First-principles data

| Formula | Symmetry | Case | Functional | Work function [eV] |
|---|---|---|---|---|
| cubic TiVMo2 | Fm-3m, #225 | (210) surface plane | r2SCAN | 4.05 |
| Zr3Si | P42/n | (111) surface | r2SCAN+rVV10 | 3.62 |